* (CH3)2NNH2 adsorbed on Mo(110) with an I precoverage of 5.3 nm⁻², surface cell area 1.12 nm²: rev-vdW-DF2 (remark: this method missed its lab check on clean surfaces) chemisorption or physisorption energy (negative if bound) -0.95 eV, adsorption energy penalty vs. the clean surface (positive = weaker binding) 0.82 eV
* GaMe3 adsorbed on Ge(100)-(2×1), with one SH and one H on each dimer, and every SH on the same side of the row, adsorbed as the whole molecule, 0.78 per square nanometre: rev-vdW-DF2//r²SCAN+rVV10 (remark: not checked against measurements; at best metastable, as a reacted form is lower in r2SCAN+rVV10) E_slab+ads − E_slab − E_ads,free -0.53 eV
* atomic I adsorbed on Si-terminated CoSi2(111) precovered with 3.4 (EtCp) per nm², surface cell area 1.49 nm²: rev-vdW-DF2 (remark: this method missed its lab check on clean surfaces; the layer has a lower arrangement that the search missed) chemisorption or physisorption energy (negative if bound) -2.33 eV
* Ir(MeCp)(cod) adsorbed on Ir(211) precovered with 5.5 H per nm², 1.82 nm² cell, cod: 1,5-cyclooctadiene: optB88-vdW//rev-vdW-DF2 (remark: the same calculation in rev-vdW-DF2 missed its lab check on clean surfaces; an adsorbate's ring lies on the surface, and has nearly left its metal) chemisorption or physisorption energy (negative if bound) -3.03 eV
* Al(EtCp)I2 adsorbed on Al-terminated Ni2Al3(10-11): rev-vdW-DF2 (remark: this method missed its lab check; an adsorbate's ring lies on the surface, and has nearly left its metal; some starts fell apart, so it may be short-lived) chemisorption or physisorption energy (negative if bound) -2.92 eV, formation energy ΔEf with respect to solid aluminum and gaseous CH4, HI and H2 2.01 eV
* SiH2Cl2/TiC(100) adsorption system with a bare substrate, adsorbed as the whole molecule, 0.82 per square nanometre: vdW-DF2 (remark: the same calculation in r2SCAN+rVV10 missed its lab check; at best metastable, as a reacted form is lower in r2SCAN+rVV10) E_slab+ads − E_slab − E_ads,free -0.82 eV
* Hf(NMe2)4 adsorbed on bare rutile GeO2(110), coverage 0.93 per nm², intact: rev-vdW-DF2//r²SCAN+rVV10 (remark: not checked against measurements; depends on the slab's thickness; at best metastable, as a reacted form is lower in r2SCAN+rVV10) E_slab+ads − E_slab − E_ads,free -2.05 eV
* Ti(OiPr)4 adsorbed on fluorinated rutile SnO2(110), with 4.7 terminal F and 4.7 bridging F per nm², adsorbed as the whole molecule, 0.58 per square nanometre: r²SCAN+rVV10 (remark: not checked against measurements; the gap nearly closes, so it's sensitive to the cell and method; depends on the slab's thickness) E_slab+ads − E_slab − E_ads,free -1.26 eV